Calculated properties

ordered Ge2.5Sn0.5N4 (I-4) was studied in SevenNet-l3i5+D3(BJ) (machine-learned potential), where its bulk modulus equals 176 GPa.

PtTiS2Se2 (P-3m1) ((0001)-plane biaxial strain: +3%, cell clamped out of plane) was studied in rev-vdW-DF2 (remark: doubtful), where its density of states within about 0.2 eV of the Fermi level equals 0.336 states/eV per atom.